compound	symmetry	system	method	remark	result
tetragonal NiTi2B2	P4/mbm	copper atom occupying a nickel lattice site (Cu_Ni), sublattice concentration 1/8	r2SCAN+rVV10	-	density of states N(E) averaged over approximately E_F ± 0.4 eV 0.573 states/eV per atom
monoclinic Pd2PtBa	C2/m	neutral palladium vacancy (V_Pd), 36-atom cell, chemical potentials of the pure elements	PET-MAD-S 1.6 (machine-learned potential)	-	formation energy E_f 1.45 eV
trigonal RuKTeO6	P312	neutral potassium self-interstitial (K_i), 27-atom cell, chemical potentials of the pure elements	SevenNet-0 (machine-learned potential)	not the ground state	formation energy E_f -2.72 eV
La3Al2Sn2	Immm	-	r2SCAN meta-GGA	-	atomic volume 29.4 Å^3/atom
cubic Cr3W (110) surface	Fm-3m	8.2 Å thick layer	DFT (PBEsol)	-	calculated bandgap 0.00 eV
tetragonal GaCuSiSe4	I-4	neutral lithium at an interstitial site (Li_i), 35-atom cell, chemical potentials of the pure elements	r2SCAN meta-GGA	-	formation energy E_f -0.16 eV
triclinic ordered In0.5Ga0.5Se	P-1	-	r2SCAN meta-GGA	-	elastic Debye temperature θ_D 158.8 K
La2Pd6Sn	P-3m1	(10-10) surface, 9.9 Å film	DFT (PBEsol)	-	γ_surf 1.36 J m⁻²
CuZn8	I4/mmm	(100) surface, 8.0 Å film	HSE06 hybrid DFT	-	calculated bandgap 0.00 eV
Sr3NiIrO6	R-3c	In substituting for Ni, 1 in 4	r2SCAN+rVV10	-	energy of substitution -1.66 eV
tetragonal ReCs3O4	I-42m	-	DFT (PBEsol)	-	elastic tensor component C13 21.69 GPa; elastic tensor component C33 25.28 GPa; elastic tensor component C44 11.24 GPa; Poisson's ratio (Voigt–Reuss–Hill average) 0.329; v_L (polycrystal) 2.728 km/s; aggregate shear-wave velocity V_S 1.376 km/s
monoclinic InLaO3 (010) surface	P2_1/m	6.1 Å thick layer	HSE06 hybrid DFT	-	calculated bandgap 3.92 eV